{"compound": "CuNiF5", "space_group": "P-1", "method": "r2SCAN+U", "μ_0M_s [T]": 0.28, "spin polarization at the Fermi level [%]": 100}
{"compound": "Nb₄VS₈", "space_group": "P6₃/mmc", "method": "r2SCAN meta-GGA", "μ_0M_s [T]": 0.091, "spin polarization at the Fermi level [%]": 11}
{"compound": "CeRu₂Ge₂", "space_group": "I4/mmm", "method": "r2SCAN meta-GGA", "μ_0M_s [T]": 0.12, "spin polarization at the Fermi level [%]": 32, "experimental value": "saturation moment per atom = 0.43 μB"}
{"compound": "HfNb2Fe", "space_group": "Cmcm", "method": "r2SCAN meta-GGA", "μ_0M_s [T]": 0.093, "spin polarization at the Fermi level [%]": 17}
{"compound": "YSc₂Mg₂", "space_group": "Cmcm", "method": "r2SCAN meta-GGA", "μ_0M_s [T]": 0.12, "spin polarization at the Fermi level [%]": -6}
{"compound": "TiO (titanium(II) oxide)", "space_group": "P1", "method": "r2SCAN+U", "μ_0M_s [T]": 0.15}
{"compound": "Cr₄AuGaC₂", "space_group": "P-6m2", "method": "r2SCAN meta-GGA", "μ_0M_s [T]": 0.039, "spin polarization at the Fermi level [%]": 48}
{"compound": "Ba2Cu3O4F2", "space_group": "I4/mmm", "method": "r2SCAN meta-GGA", "μ_0M_s [T]": 0.072}
{"compound": "Rb₄Ce₃NpTe₈", "space_group": "R-3m", "method": "r2SCAN+rVV10", "μ_0M_s [T]": 0.13}
{"compound": "MgFe₃B₂", "space_group": "P6₄22", "method": "r2SCAN meta-GGA", "μ_0M_s [T]": 1.11, "spin polarization at the Fermi level [%]": -47}
{"compound": "NiMn₃O₈", "space_group": "R-3m", "method": "r2SCAN+U+rVV10", "μ_0M_s [T]": 0.85}
{"compound": "Ba₂GaAl₃", "space_group": "Pmm2", "method": "r2SCAN meta-GGA", "μ_0M_s [T]": 0.005, "spin polarization at the Fermi level [%]": 30}
{"compound": "Sr₂YHfO₆", "space_group": "P2₁/c", "method": "r2SCAN meta-GGA", "μ_0M_s [T]": 0.079, "spin polarization at the Fermi level [%]": -100}
{"compound": "Na₃PdBr₆", "space_group": "R-3", "method": "r2SCAN+rVV10", "μ_0M_s [T]": 0.042, "spin polarization at the Fermi level [%]": 98}
{"compound": "Cr₃W(PO₄)₆", "space_group": "P1", "method": "r2SCAN+U", "μ_0M_s [T]": 0.16}
{"compound": "Hg3CrO2F6", "space_group": "R-3m", "method": "r2SCAN+U+rVV10", "μ_0M_s [T]": 0.14}
{"compound": "Hf₃VPd₁₂", "space_group": "P4/mmm", "method": "r2SCAN meta-GGA", "μ_0M_s [T]": 0.087, "spin polarization at the Fermi level [%]": 56}
{"compound": "MnV₃Sb₂(PO₄)₆", "space_group": "P1", "method": "r2SCAN+U", "μ_0M_s [T]": 0.25}
{"compound": "Ni₁₂Ga₃Si", "space_group": "P4/mmm", "method": "r2SCAN meta-GGA", "μ_0M_s [T]": 0.22, "spin polarization at the Fermi level [%]": -65}
{"compound": "Ba2SrAg", "space_group": "Cmcm", "method": "r2SCAN meta-GGA", "μ_0M_s [T]": 0.026, "spin polarization at the Fermi level [%]": 25}
{"compound": "KCoRhCl₆", "space_group": "C2", "method": "r2SCAN+U+rVV10", "μ_0M_s [T]": 0.15}
{"compound": "MnPd7As2", "space_group": "I4/mmm", "method": "r2SCAN meta-GGA", "μ_0M_s [T]": 0.34, "spin polarization at the Fermi level [%]": 18}
{"compound": "Sc₄NiZn", "space_group": "F-43m", "method": "r2SCAN meta-GGA", "μ_0M_s [T]": 0.099, "spin polarization at the Fermi level [%]": 12}
{"compound": "NpPuO₄", "space_group": "R-3m", "method": "r2SCAN+U", "μ_0M_s [T]": 1.02}
{"compound": "Rb2KCrI6", "space_group": "R-3", "method": "r2SCAN+U+rVV10", "μ_0M_s [T]": 0.084}
{"compound": "NiCoS₄", "space_group": "P2₁/c", "method": "r2SCAN meta-GGA", "μ_0M_s [T]": 0.13, "spin polarization at the Fermi level [%]": 100}
{"compound": "Eu5Pt2", "space_group": "C2/c", "method": "r2SCAN meta-GGA", "μ_0M_s [T]": 1.96, "spin polarization at the Fermi level [%]": 52}
{"compound": "RbCaUBr₆", "space_group": "P-31c", "method": "r2SCAN+U", "μ_0M_s [T]": 0.096}
{"compound": "Ca₂CrVO₇", "space_group": "Cm", "method": "r2SCAN+U", "μ_0M_s [T]": 0.072}
{"compound": "Cr5(PO4)4", "space_group": "P-1", "method": "r2SCAN+U", "μ_0M_s [T]": 0.16}
{"compound": "Ca₈GaGe₂", "space_group": "C2/m", "method": "r2SCAN meta-GGA", "μ_0M_s [T]": 0.023, "spin polarization at the Fermi level [%]": 57}
{"compound": "Ag₂PbMnBr₈", "space_group": "P2/m", "method": "r2SCAN+U+rVV10", "μ_0M_s [T]": 0.11, "spin polarization at the Fermi level [%]": 65}